DFT results

4H-SiC(11-20) with an overlayer of SiO2, Si atom (bonded to 3 O at 1.61 to 1.63 Å and 1 Si at 2.49 Å; 1.4 Å from the defect's centre; 4.6 Å into the amorphous SiO2 from the interface) at an O vacancy (charge 0; 3.9 Å into the amorphous SiO2 from the interface) in a stack
functional: r2SCAN ΔSCF on HSE06 geometries
remark: atoms' shifts narrowly missed their lab check; one small model of the interface; the frozen core made Si's shifts 12% too large in test molecules
ΔEB(Si 2p) relative to the same atom in the defect-free system: -0.58 eV

Si(001)–SiO2 interface, Si atom (bonded to 3 O at 1.64 to 1.69 Å and 1 S at 2.00 Å; bonded to the added S; 3.1 Å into the amorphous SiO2 from the interface) at a Si dangling bond (backed by three O) with added S (charge -1; 2.9 Å into the amorphous SiO2 from the interface) in a stack
functional: HSE06 ΔSCF
remark: atoms' shifts narrowly missed their lab check; one small model of the interface; the frozen core made Si's shifts 12% too large in test molecules; includes this model's interface dipole
Si 2p core-level shift relative to the mean binding energy inside defect-free Si: 1.78 eV